SevenNet-l3i5 (machine-learned potential) run on cubic CuSc3O (No. 221) finished: shear modulus (Hill average) = 42.04 GPa, Young's modulus (Hill average) = 108.9 GPa, elastic constant C11 = 154.7 GPa, elastic constant C12 = 55.97 GPa, elastic constant C44 = 37.77 GPa, Poisson's ratio (Hill average) = 0.296
r2SCAN run on rhombohedral ZnMg2Cd2Se5 (No. 160) finished: electron effective mass = 0.16 electron masses
HSE06 run on TiPd5Si4 (P4/mmm), on the lattice of TiRu5Si4 finished: calculated band gap = 0.00 eV
r2SCAN run on cubic AlNiCrTi (No. 216) finished: density = 5.503 g/cm³, mean distance to the nearest neighbour = 2.630 Å, lattice constant a = 6.073 Å, mean distance from the Cr site to its 8 nearest neighbours = 2.630 Å
r2SCAN run on rhombohedral TaLaMg2Se6 (No. 148) finished: density = 5.373 g/cm³, mean distance to the nearest neighbour = 2.645 Å, lattice constant a = 7.040 Å, lattice constant c = 18.19 Å, mean distance from the Mg site to its 6 nearest neighbours = 2.757 Å
TASK run on monoclinic AsS2 (No. 4) finished: calculated band gap = 1.84 eV
PET-MAD-S 1.6+D3(BJ) (machine-learned potential) run on HfSn2O6 (P-31m), +2.4% uniaxial strain along [0001], other dimensions held (remark: without LO-TO splitting) finished: highest zone-center phonon = 715 cm⁻¹
HSE06 run on cubic AuSc3 (No. 223) finished: density of states within about 0.2 eV of the Fermi level = 0.635 states/eV per atom
SCAN run on trigonal CV2 (No. 164) finished: density of states within about 0.2 eV of the Fermi level = 0.428 states/eV per atom
SCAN+rVV10 run on rhombohedral Ge2Si3C2 (No. 160), at 2 GPa finished: density of states within about 0.4 eV of the Fermi level = 0.133 states/eV per atom
HSE06 run on tetragonal GaAlK2Se4 (No. 82) finished: calculated band gap = 3.23 eV
PBEsol+DMFT run on tetragonal TaCo2Si2 (No. 139) finished: largest lasting moment of a d shell in the paramagnet = 0.108 μB, largest instantaneous moment of a d shell = 1.335 μB, mass enhancement of the quasiparticles = 1.211
PBEsol run on KRbPdH2 (Cmcm) (remark: doubtful) finished: mean electronic relative permittivity = 5.582, long-wavelength refractive index (mean over directions) = 2.362
r2SCAN run on MgCd2STe2 (P3m1) (remark: doubtful) finished: static dielectric constant = 9.4
SevenNet-l3i5+D3(BJ) (machine-learned potential) run on BiRhI6 (C2), -1.5% uniaxial strain along [100] finished: lowest optical phonon at the zone centre (negative if imaginary) = 29.95 cm⁻¹
r2SCANh run on tetragonal MoFr2OI5 (No. 107), -4.5% uniaxial strain along [110], other dimensions held (remark: not the ground state) finished: largest spin moment on one atom = 0.473 μB, energy relative to the unstrained cell = 4.150 meV/atom, uniaxial stress, positive in tension = -0.699 GPa